First-principles data

| Crystal | System | Method | Remark | Result |
|---|---|---|---|---|
| amorphous InGaZnO4 (cooled at 3 K/ps) | In atom (bonded to 6 O at 2.17 to 2.45 Å), defect-free, quenched sample 8 | r²SCAN | such values missed their lab check, which had only other elements; a learned potential made the glass | C_Q (e²qQ/h) of ¹¹⁵In -130 MHz; EFG tensor asymmetry 0.42 |
| amorphous indium gallium zinc oxide with an atomic ratio of In:Ga:Zn = 4:2:3 | In atom (bonded to 5 O; 2.78 Å from the defect) at interstitial H (charge +1; as a hydroxyl; nearest metals Ga at 2.5 Å, In at 2.5 Å, In at 2.6 Å, Ga at 2.7 Å and In at 2.8 Å) | HSE06 on r²SCAN geometries | such values missed their lab check, which had only other elements; a learned potential made the glass | C_Q (e²qQ/h) of ¹¹⁵In 199 MHz |
| amorphous indium gallium zinc oxide with an atomic ratio of In:Ga:Zn = 1:4:1 | In atom (bonded to 5 O at 2.03 to 2.27 Å) (the lower in coupling of 2 such), quenched sample no. 2, free of defects | LAK on r²SCAN geometries | such values missed their lab check, which had only other elements; a learned potential made the glass | C_Q (e²qQ/h) of ¹¹⁵In -294 MHz |
| amorphous indium gallium zinc oxide with an atomic ratio of In:Ga:Zn = 1:1:2 | In atom (bonded to 6 O at 2.04 to 2.30 Å), quenched sample no. 2, free of defects | r²SCAN | such values missed their lab check, which had only other elements; a learned potential made the glass | C_Q (e²qQ/h) of ¹¹⁵In -300 MHz; EFG tensor asymmetry 0.59 |
| amorphous In-Zn oxide (In:Zn = 2:1) | In atom (bonded to 5 O; to 6 O without the defect; 2.59 Å from the defect) at an O vacancy holding two H (charge +2; as one H on metal and a hydroxyl; the missing O was bonded to 4 In; nearest metals In at 2.1 Å, In at 2.2 Å, In at 2.7 Å, In at 3.1 Å and In at 3.5 Å) | LAK on r²SCAN geometries | such values missed their lab check, which had only other elements; a learned potential made the glass; the sign means little, as η is near 1 | C_Q (e²qQ/h) of ¹¹⁵In -159 MHz |
| amorphous In-Ga oxide (In:Ga = 2:1) | In atom (bonded to 6 O; 3.93 Å from the defect) at interstitial H (charge +1; as a hydroxyl; nearest metals Ga at 2.5 Å, Ga at 2.6 Å, Ga at 2.6 Å, In at 2.8 Å and In at 2.9 Å) | r²SCAN | such values missed their lab check, which had only other elements; a learned potential made the glass | C_Q (e²qQ/h) of ¹¹⁵In -219 MHz; EFG tensor asymmetry 0.28 |
| amorphous form of In$_{2}$O$_{3}$ | In atom (with a share of the trapped electrons; neighbours O at 2.12, 2.16, 2.21, 2.35 and 2.63 Å; nearest metal In at 3.11 Å; 2.0 Å from the defect) at an O vacancy (charge 0; the missing O was bonded to 4 In; nearest metals In at 2.0 Å, In at 2.0 Å, In at 2.4 Å, In at 2.7 Å and In at 4.0 Å) | LAK on r²SCAN geometries | such values missed their lab check, which had only other elements; a learned potential made the glass; it may ionize in a larger cell | C_Q (e²qQ/h) of ¹¹⁵In -152 MHz; EFG tensor asymmetry 0.61 |
| amorphous In-Ga-Zn oxide (In:Ga:Zn = 4:1:1) | In atom (bonded to 6 O at 2.08 to 2.27 Å), defect-free, quenched sample 3 | LAK on r²SCAN geometries | such values missed their lab check, which had only other elements; a learned potential made the glass | C_Q (e²qQ/h) of ¹¹⁵In 91 MHz |
| amorphous indium gallium zinc oxide with an atomic ratio of In:Ga:Zn = 3:1:2 | In atom (bonded to 5 O; 2.86 Å from the defect) at interstitial H (charge +1; as a hydroxyl; nearest metals Zn at 2.3 Å, Zn at 2.3 Å, In at 2.6 Å, In at 2.9 Å and In at 3.0 Å) | LAK on r²SCAN geometries | such values missed their lab check, which had only other elements; a learned potential made the glass | C_Q (e²qQ/h) of ¹¹⁵In -239 MHz |
| amorphous oxide of In and Zn in the atomic ratio 1:1 | In atom (bonded to 6 O at 2.11 to 2.23 Å), quenched sample no. 3, free of defects | r²SCAN | such values missed their lab check, which had only other elements; a learned potential made the glass; the sign means little, as η is near 1 | C_Q (e²qQ/h) of ¹¹⁵In -121 MHz; EFG tensor asymmetry 1 |
| amorphous oxide of In and Zn in the atomic ratio 1:3 | In atom (bonded to 5 O at 2.10 to 2.18 Å), quenched sample no. 3, free of defects | r²SCAN | such values missed their lab check, which had only other elements; a learned potential made the glass | C_Q (e²qQ/h) of ¹¹⁵In 205 MHz; EFG tensor asymmetry 0.83 |
| amorphous oxide of In and Ga in the atomic ratio 3:1 | In atom (bonded to 5 O at 2.05 to 2.19 Å), quenched sample no. 3, free of defects | r²SCAN with semicore states | such values missed their lab check, which had only other elements; a learned potential made the glass | C_Q (e²qQ/h) of ¹¹⁵In 297 MHz |